{"compound": "NbTiCN", "space_group": "P4/mmm", "system": "substitutional tungsten on the niobium site, 1 of 8 replaced", "method": "DFT (PBE)", "average DOS within approximately ±0.4 eV of the Fermi level [states/eV per atom]": 0.388}
{"compound": "Mg5ZnO6", "system": "(100) film, about 13 Å thick, with Cu for the outermost Mg", "method": "DFT (PBEsol)", "average DOS within approximately ±0.2 eV of the Fermi level [states/eV per atom]": 0.406}
{"compound": "molybdenum tetraboride (MoB4)", "space_group": "Immm", "system": "neutral interstitial hydrogen atom, 40-atom simulation cell, B-rich chemical potentials", "method": "revPBE", "remark": "doubtful: it includes the strain energy of another functional's geometry", "energy of formation [eV]": 1.45}
{"compound": "WVSi4(010)", "space_group": "Cmmm", "system": "15.6 Å thick layer", "method": "optB88-vdW", "average DOS within approximately ±0.2 eV of the Fermi level [states/eV per atom]": 0.518}
{"compound": "Zn2CuNi", "space_group": "Pmmm", "system": "neutral copper antisite on the nickel site, 32-atom supercell, elemental reference states", "method": "SevenNet-l3i5 (machine-learned potential)", "energy of formation [eV]": 0.31}
{"compound": "AlGa5P6", "space_group": "Pm", "system": "neutral vacancy on the gallium sublattice (site 4 of 5), 24-atom supercell", "method": "DFT (PBEsol)", "mean outward NN displacement Δr around the defect [Å]": -0.120, "max. displacement of host atoms [Å]": 0.177}
{"compound": "Al3PAs2", "space_group": "P3m1", "system": "neutral vacancy on the phosphorus sublattice (site 1 of 2), 36-atom supercell, elemental reference states", "method": "MACE-MPA-0 (machine-learned potential)", "energy of formation [eV]": 3.67}
{"compound": "RuZrN2(11-20)", "space_group": "R-3m", "system": "6.6 Å thick layer", "method": "DFT (PBEsol)", "vacuum work function [eV]": 3.89}